Computed values

r2SCAN+U run on MgGe2VO6 [P21/c] finished: electron effective mass at 2° from the normal to the ab plane = 0.41 m₀, electron effective mass along the b axis = 0.48 m₀, electron effective mass me* at 2° from a = 0.50 m₀
r2SCAN+U run on trirutile Cr2TeO6 finished: electron effective mass in the ab plane = 0.85 m₀, electron effective mass along c = 6.8 m₀
r2SCAN+rVV10 run on EuBr2·6H2O [P321] finished: electron effective mass in the ab plane = 0.44 m₀, electron effective mass along c = 0.45 m₀
r2SCAN+rVV10 run on cesium manganese americium selenide (CsMnAmSe3) [Cmcm] finished: electron effective mass along c = 2.6 m₀, effective electron mass in the a direction = 25 m₀